| Crystal | Space group | Functional | Remark | Energy of mixing from SrAg5 and SrCu5 in the F-43m structure [meV/atom] |
|---|---|---|---|---|
| SrCu4Ag | R3m | r²SCAN | doubtful | 18.13 |